When CdMg3O4 in Amm2 is calculated with DFT-PBEsol, the speed of sound (shear waves, polycrystal) is 2.797 km/s and the ΘD (elastic) is 394.2 K.

We ran RPBE on a (0001) surface slab of Pt2Ga3 (slab thickness of about 10 Å) and found that its electron work function is 4.1 eV.

When tetragonal ordered Li0.5K0.5F in I-42d is calculated with PET-MAD-S 1.6 (machine-learned potential), the E_form is -3.0 eV per atom.

We ran PET-MAD-S 1.6+D3(BJ) (machine-learned potential) on monoclinic TiSn4S10 in C2/m and found that its G_Hill is 22.39 GPa, its isotropic Young's modulus in the Voigt–Reuss–Hill (VRH) scheme is 56.21 GPa and its VRH Poisson's ratio is 0.255.